According to r2SCAN, YAlSe<sub>3</sub> (Ama2, No. 40) has a n (E ∥ a) of 2.378, a refractive index n<sub>b</sub> (E ∥ b) of 2.094 and a n<sub>c</sub> of 2.378.
According to r2SCAN, Na<sub>3</sub>La<sub>2</sub>(BO<sub>3</sub>)<sub>3</sub> (Amm2, No. 38) has a n (E ∥ a) of 1.752, a refractive index n<sub>b</sub> (E ∥ b) of 1.726 and a n<sub>c</sub> of 1.729.
At the r²SCAN and r²SCAN+rVV10 level, HgIn2Se4 (I-4) shows a refractive index n<sub>⊥</sub> for polarisation normal to c of 2.787 and a n<sub>c</sub> of 2.751.
According to r2SCAN, NH4NaPO3F·H2O (Pc) has a refractive index n for polarisation along θ = 86° from z, φ = 0° from x of 1.469, a refractive index n<sub>b</sub> (E ∥ b) of 1.471 and a refractive index n for polarisation along θ = 4° from z, φ = 180° from x of 1.497.
According to r²SCAN and r²SCAN+rVV10, Ba<sub>2</sub>ScInS<sub>5</sub> (Cmc2<sub>1</sub>, No. 36) has a n (E ∥ a) of 2.409, a refractive index n<sub>b</sub> (E ∥ b) of 2.333 and a n<sub>c</sub> of 2.317.
According to r2SCAN, Na<sub>2</sub>In<sub>2</sub>SiS<sub>6</sub> (Cc, No. 9) has a refractive index n<sub>b</sub> (E ∥ b) of 1.950, a refractive index n for polarisation along θ = 53° from z, φ = 0° from x of 2.037 and a refractive index n for polarisation along θ = 37° from z, φ = 180° from x of 2.128.
According to r2SCAN, Cu2ZnSiTe2S2 (C2) has a refractive index n for polarisation along θ = 34° from z, φ = 180° from x of 2.899, a refractive index n<sub>b</sub> (E ∥ b) of 2.936 and a refractive index n for polarisation along θ = 56° from z, φ = 0° from x of 3.052.
At the r2SCAN level, Y<sub>3</sub>Si<sub>6</sub>N<sub>11</sub> (P4bm, No. 100) shows a refractive index n<sub>⊥</sub> for polarisation normal to c of 2.213 and a n<sub>c</sub> of 2.166.
According to r2SCAN, BaAl2GeS6 (P1) has a refractive index n for polarisation along θ = 42° from z, φ = −124° from x of 2.170, a refractive index n for polarisation along θ = 73° from z, φ = 125° from x of 2.201 and a refractive index n for polarisation along θ = 54° from z, φ = 22° from x of 2.241.
At the r2SCAN level, Ag<sub>3</sub>TaSe<sub>3</sub>S (R3m, No. 160) shows a refractive index n<sub>⊥</sub> for polarisation normal to c of 2.237 and a n<sub>c</sub> of 2.265.
According to r2SCAN, GeSiS4 (I-4) has a refractive index n<sub>⊥</sub> for polarisation normal to c of 2.256 and a n<sub>c</sub> of 2.298.
According to r2SCAN, MgGaON (Pca2<sub>1</sub>, No. 29) has a n (E ∥ a) of 2.020, a refractive index n<sub>b</sub> (E ∥ b) of 1.944 and a n<sub>c</sub> of 2.056.
At the r2SCAN level, Ca<sub>2</sub>ZnAsP (Cmc2<sub>1</sub>, No. 36) shows a n (E ∥ a) of 3.003, a refractive index n<sub>b</sub> (E ∥ b) of 2.951 and a n<sub>c</sub> of 2.943.
According to r²SCAN and r²SCAN+rVV10, SnP<sub>2</sub>S<sub>6</sub> (R3, No. 146) has a refractive index n<sub>⊥</sub> for polarisation normal to c of 2.642 and a n<sub>c</sub> of 2.165.
According to r2SCAN, TaO(PO4) (Cc) has a refractive index n<sub>b</sub> (E ∥ b) of 1.804, a refractive index n for polarisation along θ = 61° from z, φ = 180° from x of 1.855 and a refractive index n for polarisation along θ = 29° from z, φ = 0° from x of 2.085.
At the r2SCAN level, LiGaSiO<sub>4</sub> (Pna2<sub>1</sub>, No. 33) shows a n (E ∥ a) of 1.634, a refractive index n<sub>b</sub> (E ∥ b) of 1.607 and a n<sub>c</sub> of 1.631.